Compound  Space group  Method  Mean Bader charge (Mg) [e]  Mean Bader charge (Rh) [e]  Mean Bader charge (Ga) [e]
MgRhGa  No. 189  r²SCAN  1.59  -1.72  0.13